Computed values

Calculations on LaNi2Si2 (space group P4/nmm) with r²SCAN yield a nearest neighbours (Ni–Si) of 2.35 Å and a nearest neighbours (La–Ni) of 3.13 Å.